First-principles data

According to r2SCAN+rVV10, diamond(100)(2×1) + 7.9 F/nm², adsorbed on the bare symmetric-dimer surface (lateral cell area of 1.01 nm²) (remark: r2SCAN+rVV10's magnetism here may be an artefact) has a mean Bader charge (added F bonded to 1 C) of -0.66 e and a mean F-C bond length (added F bonded to 1 C) of 1.359 Å.

At the r2SCAN+rVV10 level, the (101) surface of α-cristobalite SiO$_{2}$ at an initial F coverage of 4.9 nm⁻² and an added HF coverage of 4.9 nm⁻² (lateral cell area of 1.63 nm²) (remark: a rebuilt layer, which a real surface needn't reach) shows a mean Bader charge (added F bonded to 1 Si) of -0.87 e and a mean F-Si bond length (added F bonded to 1 Si) of 1.579 Å.